According to ωB97M-V//ωB97X-D3(BJ), the THF⁺ + WF6 + 2 e⁻ channel of gas-phase electron-impact ionization of WF6(thf) (thf: tetrahydrofuran) (remark: not checked against measurements) has a reaction threshold energy from thermochemistry at 0 K of 9.51 eV.
At the RPBE on rescaled r²SCAN geometries level, (111) cleavage with Sn replacing Ir atoms at the fracture plane in iridium [#225] (Sn areal density 3.91 nm⁻², i.e. 1 per 4 in-plane primitive cells, uncharged cell, interlayer spacing 2.22 Å at the cut) (remark: the same calculation in r2SCAN missed its lab check) shows a change in relaxed ideal work of fracture per Sn atom (energy at the new surface minus that in the bulk, negative if embrittling) of -1.69 eV and a relative change in relaxed work of separation with respect to the pure crystal of -24.9 %.
At the DFT (PBEsol) level, the band of the bend of CH bonded to two C and Cu (the 8th highest in wavenumber of 8 such; one mode per cell) at the reacting site after the step RuCp2 → Ru(C5H5)* + C5H5* on adsorbate-free Cu(111) (supercell cross-section 0.9 nm²) (remark: such values missed their lab check in r2SCAN+rVV10; the product may have lower forms) shows a harmonic frequency of 663 1/cm.
According to ωB97X-D3(BJ), the gas-phase protolysis BI(CH3)2 + HI → BI2CH3 + CH4 has a ΔS_rxn at 298 K and 1 bar of -7.6 J/(mol K) and a ZPE correction to ΔH_rxn of 8.3 kJ mol⁻¹.